Crystal & Space group & System & Functional & Remark & Result \\
\hline
Ir2Co & C2/m & Mn substituting for Co, 25% Mn & r²SCAN & - & average DOS within approximately ±0.4 eV of the Fermi level 0.982 states/eV per atom; spin polarization near E$_{F}$ 1.50 %; total spin magnetic moment of the cell 9.858 μ_B; largest local magnetic moment (spin contribution) 3.524 μ_B \\
yttrium zirconium nitride (Y$_{5}$ZrN$_{6}$) & C2/m & B$_{\mathrm{N}}$ (site 1 of 2), 1/18 substitution & r²SCAN & - & average DOS within approximately ±0.4 eV of the Fermi level 0.124 states/eV per atom \\
aluminium diboride & P6/mmm & Ga$_{\mathrm{B}}$, 1/48 substitution & OFR2 & - & average DOS within approximately ±0.4 eV of the Fermi level 0.128 states/eV per atom \\
Ca2Rh3Ni & R-3m & Pt substituting for Ni, 1 in 4 & AM05 & - & average DOS within approximately ±0.4 eV of the Fermi level 0.943 states/eV per atom \\
VIrO5 & C2/c & neutral O vacancy (site 2 of 3), 28-atom cell & vdW-DF & - & average DOS within approximately ±0.4 eV of the Fermi level 0.446 states/eV per atom \\
SrRh6As4 & P-6m2 & - & optB86b-vdW & - & average DOS within approximately ±0.4 eV of the Fermi level 0.483 states/eV per atom \\
Ni$_{4}$Al intermetallic & C2/m & Si$_{\mathrm{Al}}$, 1/6 substitution & r²SCAN & - & average DOS within approximately ±0.4 eV of the Fermi level 1.248 states/eV per atom \\
NbV2C & Cmcm & W substituting for V, 1 in 12 & DFT-LDA & - & average DOS within approximately ±0.4 eV of the Fermi level 0.506 states/eV per atom \\
TaW8 & I4/mmm & - & GGA-PBEsol & doubtful & average DOS within approximately ±0.4 eV of the Fermi level 0.457 states/eV per atom \\
Hf$_{5}$TiCN$_{5}$ & Pm & V$_{\mathrm{N}}^{×}$ (site 1 of 5), 24-atom supercell & GGA-PBEsol & - & average DOS within approximately ±0.4 eV of the Fermi level 0.320 states/eV per atom \\
ordered Mg$_{0.5}$Cd$_{0.5}$Te & C2/m & Cd$_{\mathrm{Te}}^{×}$ (next to 2 Cd and 4 Mg), 48-atom supercell & OFR2 & - & average DOS within approximately ±0.4 eV of the Fermi level 0.109 states/eV per atom \\
La$_{6}$IrCoPt$_{2}$ intermetallic & R3 & La$_{\mathrm{Pt}}^{×}$ (next to 1 Ir and 6 La), 30-atom supercell & GGA-PBEsol & - & average DOS within approximately ±0.4 eV of the Fermi level 0.903 states/eV per atom \\
nickel boride (Ni$_{7}$B$_{3}$) & P6$_{3}$mc & B$_{\mathrm{Ni}}^{×}$ (site 2 of 3), 40-atom supercell & r2SCAN+rVV10 & - & average DOS within approximately ±0.4 eV of the Fermi level 0.597 states/eV per atom \\
scandium zirconium phosphide (ScZrP$_{2}$) & R$\bar{3}$m & V$_{\mathrm{Sc}}^{×}$, 52-atom supercell & mBEEF & - & average DOS within approximately ±0.4 eV of the Fermi level 0.307 states/eV per atom \\
silver gallium bismuth sulfide (Ag$_{3}$GaBi$_{3}$S$_{8}$) & R$\bar{3}$m & Ag$_{\mathrm{i}}^{×}$, 30-atom supercell & HSEsol & - & average DOS within approximately ±0.4 eV of the Fermi level 0.187 states/eV per atom \\
RhCu intermetallic & P4/nmm & Cu$_{\mathrm{Rh}}^{×}$, 32-atom supercell & r²SCAN & - & average DOS within approximately ±0.4 eV of the Fermi level 0.934 states/eV per atom \\